Computed values

Calculations on MgTa2O6 [Pbcn] (gap: HSE06, wavelength: 800, thickness: 500) with r2SCAN with independent particles and HSE06's gap, at 800 nm yield a refractive index at 800 nm (for photon energies below the direct gap) of 2.05 and a refractive-index anisotropy Δn at 800 nm (when below the direct energy gap) of 0.070.